Simulation summary

At the HSE06 on r2SCAN geometries level, an In atom (bonded to 6 O; 3.40 Å from the defect) at an O vacancy holding one H (charge +1; as H on metal; the missing O was bonded to 2 Ga and 1 Zn; nearest metals Ga at 1.8 Å, Ga at 2.0 Å, Zn at 2.7 Å, Zn at 2.9 Å and Zn at 3.2 Å) in amorphous InGaZnO4 (cooled at 3 K/ps) (remark: such values missed their lab check, which had only other elements; a learned potential made the glass) shows a quadrupole coupling constant C_Q of ¹¹⁵In of -143 MHz.